DFT results

At the PET-OMat-S (machine-learned potential) level, Ba2La2MnO6 [I4/mmm, #139] shows a softest optical mode frequency at q = 0 (negative if unstable) of 56.50 cm^-1.